Calculations on Pb2MgSn2S5 (R-3m) (on the lattice of Pb2CdSn2S5) with r²SCAN yield an avg. NN distance r_NN of 2.874 Å and an average distance from the Mg site to its 6 nearest neighbors of 2.742 Å.
With r²SCAN, we obtain for silver bismuth sulfide (AgBi₃S₆) (P1̄) (uniaxially strained by +0.8% along [010]) a strain energy of 0.341 meV/atom and an axial stress under uniaxial loading (tensile positive) of 0.577 GPa.
Calculations on intermetallic PdAu₃ (Fmmm) with PET-MAD-S 1.6 (machine-learned potential) yield a V/N of 17.1 Å^3/atom.
Calculations on intermetallic AlCoRhNi (Pmmm) with HSE (remark: doubtful) yield a V/N of 12.7 Å^3/atom.
Calculations on lanthanum copper nickel germanide (LaCuNiGe₂) (I4̄m2) with HSE yield a calculated band-gap energy of 0.00 eV.
With SevenNet-0 (machine-learned potential), we obtain for chromium silicide (Cr₃Si) (Fm3̄m) (uniaxially strained by +0.8% along [001]) a lowest q = 0 optical phonon frequency ν_opt (minus sign if imaginary) of 53.10 cm⁻¹.
Calculations on intermetallic BaPt₂Au₄ (I4/mmm) with vdW-DF-cx yield an electronic density of states near the Fermi level (within about 0.2 eV) of 0.429 states/eV per atom.
With WC, we obtain for zirconium palladium platinum silicide (Zr₄PdPtSi₄) (C2/m) (remark: doubtful: it includes the strain energy of another functional's geometry) a formation energy of -1.04 eV/atom.